Computed values

formula, case, theory, remark, result
trifluoroacetylacetone (enol) adsorbed on α-cristobalite SiO2(101) with 4.9 single silanols per nm², "not dissociated, surface concentration 0.61E14 cm-2", r²SCAN+rVV10, -, "shortest hydrogen bond (O-H···O, from the surface's H to the acceptor) 1.76 Å; largest change in C-O bond length on adsorption 0.012 Å; largest change in C-C bond length on adsorption -0.011 Å"
"Sn(NMe2)4 adsorbed on Si(100)-(2×1), with one OH and one H on each dimer, and every OH on the same side of the row", "not dissociated, surface concentration 0.85E14 cm-2", r²SCAN+rVV10, "at best metastable, as a reacted form is lower in r2SCAN+rVV10", "shortest hydrogen bond (O-H···N, from the surface's H to the acceptor) 1.61 Å; largest change in Sn-N bond length on adsorption 0.046 Å; largest change in C-N bond length on adsorption 0.019 Å"
"SiMe(NMe2)3 adsorbed on hydroxylated α-Al2O3(0001), with 15.3 bridging OH per nm²", "not dissociated, surface concentration 0.73E14 cm-2", r²SCAN+rVV10, -, "shortest hydrogen bond (O-H···N, from the surface's H to the acceptor) 2.15 Å; largest change in Si-N bond length on adsorption 0.029 Å; largest change in C-N bond length on adsorption 0.017 Å"
thiophene adsorbed on β-Si3N4(0001) with 6.0 F and 6.0 NH per nm², "not dissociated, surface concentration 0.67E14 cm-2", r²SCAN+rVV10, -, "shortest hydrogen bond (N-H···S, from the surface's H to the acceptor) 2.61 Å"